Calculated properties

Task: estimate the DFT (r2SCAN) result for the 193Ir nuclear gamma resonance (NGR) spectrum of La2IrZnC (P4/mmm, tetragonal).
Answer: QS(Ir) -10.77 mm/s, electric field gradient V_zz at Ir -69.8 ×10²¹ V/m² and Ir-site field-gradient asymmetry parameter 0.00

Task: estimate the r²SCAN + SOC result for RuPd7Pt4 (P-3m1).
Answer: anisotropy constant K 0.40 MJ/m³ and magneto-crystalline anisotropy energy E_MCA 0.064 meV per magnetic atom

Q: What does DFT (r2SCAN) give for the 197Au nuclear gamma resonance (NGR) spectrum of Ba7Au2In2 (Cmmm, orthorhombic)?
A: The QS(Au) is -1.40 mm/s, the electric field gradient V_zz at Au is -12.8 ×10²¹ V/m² and the Au-site field-gradient asymmetry parameter is 0.46.

Task: estimate the r²SCAN with hybrid band edges result for an amorphous Al0.7Zn0.3O1.35 gate dielectric on 4H-SiC (remark: a learned potential made the glass; this method failed a lab check: barrier for electrons).
Answer: CBO (insulator − the semiconductor) -0.015 eV

Q: What does DFT (r2SCAN) give for CsV3O6(SeO3)2 (P63)?
A: The rms atomic displacement of cesium per Cartesian direction at 298 K is 0.141 Å, the rms atomic displacement of vanadium per Cartesian direction at 298 K is 0.087 Å, the rms atomic displacement of selenium per Cartesian direction at 298 K is 0.093 Å and the rms atomic displacement of oxygen per Cartesian direction at 298 K is 0.107 Å.

Task: estimate the DFT (r2SCAN) result for SrPdPtGa2 (P4/nmm).
Answer: electric field gradient V_zz at Pt 17.0 ×10²¹ V/m² and Pt-site field-gradient asymmetry parameter 0.00

Task: estimate the r²SCAN+rVV10 result for BaGaSbS4 (P21/m, monoclinic).
Answer: computed direct-gap volume deformation potential a_V 0.46 eV

Q: What does r²SCAN + SOC give for holes in Sr5Nb4O15 (P-3c1, trigonal) (remark: The holes are so heavy that they may hop rather than move in bands, which the calculation assumes)?
A: The S at carrier concentration 1e+18 cm⁻³ and T = 900 K is 847 μV K⁻¹, the S at carrier concentration 1e+19 cm⁻³ and T = 900 K is 649 μV K⁻¹, the S at carrier concentration 1e+20 cm⁻³ and T = 900 K is 450 μV K⁻¹ and the S at carrier concentration 1e+21 cm⁻³ and T = 900 K is 251 μV K⁻¹.

Task: estimate the HSE06 + SOC result for holes in Ba3TiSn2O9 (P-3m1).
Answer: S at carrier concentration 1e+18 cm⁻³ and T = 300 K 730 μV K⁻¹, S at carrier concentration 1e+19 cm⁻³ and T = 300 K 532 μV K⁻¹, S at carrier concentration 1e+20 cm⁻³ and T = 300 K 336 μV K⁻¹ and S at carrier concentration 1e+21 cm⁻³ and T = 300 K 150 μV K⁻¹

Task: estimate the HSE06 + SOC result for holes in rhombohedral As2Te3.
Answer: maximum power factor per unit relaxation time (PF/τ) for Seebeck magnitudes ≥ 100 μV/K at room temperature 14 ×10¹⁰ W/(m K² s)

Task: estimate the r²SCAN with HSE06 band edges result for vanadium substituting for lithium in Li8N2Te (I41md, tetragonal) (Wyckoff position 8b at (0, 0.15, 0.18), most favourable chemical potential limit for the defect).
Answer: E_form at the VBM (q = +4) -1.14 eV, E_form at the VBM (q = +3) -0.45 eV and E_form at the VBM (q = +2) 0.82 eV

Task: estimate the HSE06 + SOC result for Na2PdC2 (P-3m1).
Answer: Seebeck coefficient along a at zero doping and T = 900 K -545 μV K⁻¹ and undoped c-axis Seebeck coefficient at 900 K -561 μV K⁻¹

Q: What does r²SCAN+rVV10 with HSE06 band edges give for a Ni3S2(10-11) (R32) contact to KMgH3(100) (Pm-3m) (remark: this method failed a lab check: a barrier's change between two metals on one substrate)?
A: The electron Schottky barrier is 1.68 eV and the hole Schottky barrier is 1.93 eV.

Q: What does r²SCAN+rVV10 with HSE06 band edges give for I41/a SrMoO4(001) on P4/nmm Bi2OS2(001)?
A: The VBO (film − the substrate) is -2.83 eV and the CBO (film − the substrate) is 1.69 eV.

Q: What does r²SCAN + SOC give for SrMnSeO6 (P312)?
A: The local orbital moment on Mn with [0.02 0 1] as the spin quantisation axis is -0.014 μ_B and the local orbital moment on Mn with [1 0 −0.02] as the spin quantisation axis is -0.013 μ_B.

Task: estimate the DFT (r2SCAN) result for Ti4RhIr (P4/mmm, tetragonal).
Answer: electric field gradient V_zz at Ir -10.8 ×10²¹ V/m², Ir-site field-gradient asymmetry parameter 0.00, unsigned quadrupole coupling constant (QCC) of Ir 212 MHz and highest-frequency Ir NQR line 106 MHz

Q: What does DFT (r2SCAN) give for NiPtSi2 (P4mm, tetragonal)?
A: The electric field gradient V_zz at Pt is -15.5 ×10²¹ V/m² and the Pt-site field-gradient asymmetry parameter is 0.00.

Task: estimate the r²SCAN with HSE06 band edges result for interstitial Ga in chalcopyrite AgGaS2 (I-42d) (in the growth that favours it most) (remark: further charges may be stable).
Answer: E_form at the VBM (q = +3) -0.53 eV and E_form at the VBM (q = +2) 0.64 eV

Q: What does HSE06 + SOC give for Hf2N2Se (P63/mmc, hexagonal)?
A: The undoped Seebeck coefficient at 600 K in the density-of-states scattering model is -460 μV K⁻¹ and the undoped Seebeck coefficient at 900 K in the density-of-states scattering model is -378 μV K⁻¹.

Task: estimate the DFT (r2SCAN) result for SrLaPt8B2 (P6/mmm, hexagonal).
Answer: electric field gradient V_zz at B -0.29 ×10²¹ V/m², unsigned quadrupole coupling constant (QCC) of B 0.286 MHz and highest-frequency B NQR line 0.143 MHz

Task: estimate the hybrid DFT (HSE06) result for a S_P center in Ag3Sn2Si3P6 (I-43m, cubic).
Answer: (+1/0) charge transition level above the VBM 0.28 eV, (+1/0) charge transition level below the CBM 0.23 eV, (0/−1) charge transition level above the VBM 0.46 eV and (0/−1) charge transition level below the CBM 0.05 eV

Q: What does r²SCAN + SOC give for FeRh (R-3m, rhombohedral)?
A: The orbital moment of Fe for c-axis magnetisation is 0.069 μ_B and the μ_orb of Fe (spins ∥ a) is 0.051 μ_B.

Q: What does DFT (r2SCAN) give for the 193Ir nuclear gamma resonance (NGR) spectrum of NbFe2Ir (P4/mmm, tetragonal)?
A: The QS(Ir) is 0.75 mm/s, the electric field gradient V_zz at Ir is 4.86 ×10²¹ V/m² and the Ir-site field-gradient asymmetry parameter is 0.00.

Q: What does r²SCAN with HSE06 band edges give for an Y_Sn center in YSnF7 (P21/c, monoclinic) (at the chemical potential limit most favorable to the defect) (remark: further charges may be stable)?
A: The defect formation energy with E_F halfway between the VBM and CBM is 0.70 eV.